Computed values

With PBE0-D3(BJ)//ωB97X-D3(BJ), we obtain for the gas-phase oxidative addition CoCp(CO) + SiH2Cl2 → Co(SiH2Cl)CpCl(CO) (remark: the same calculation in ωB97M-V missed its lab check on activation energies) an activation enthalpy at 298 K relative to the separated reactants on the triplet surface of 34.6 kJ mol⁻¹. Calculations on the gas-phase protolysis WH2Cp2 + HCOOH → WH2(HCOO)Cp + CpH with r2SCAN-D4//ωB97X-D3(BJ) (remark: the same calculation in ωB97M-V missed its lab check on activation energies; the saddle lies below the separated products) yield a singlet TS enthalpy relative to isolated reactants (T = 298 K) of 114.0 kJ mol⁻¹.